Compound & Space group & Method & Density [g/cm³] & Energy above competing phases [meV/atom] \\
\hline
tetragonal K$_{2}$NiAlF$_{6}$ & I4/mmm & r2SCAN+U & 3.43 & 151 \\